DFT results

r2SCAN+rVV10 gives a tetragonal BaTiO3(001) thin film (space group P4mm) with rhodium (001) top and bottom electrodes shorted together (17 cation planes thick, ending in BaO, fcc Rh strained to fit the film, abrupt single-domain model, at the interface that the polarization points toward) (remark: not checked against measurements) a distance from the film's outermost cations to the electrode's first plane of 3.11 Å, a buckling of the electrode's first plane of 0.07 Å, a Bader charge of the nearer half of the electrode of -1.49 e/nm², a mean Bader charge of the film's outermost O of -1.23 e and a greatest height of the film's O beyond its outermost cations of -0.16 Å.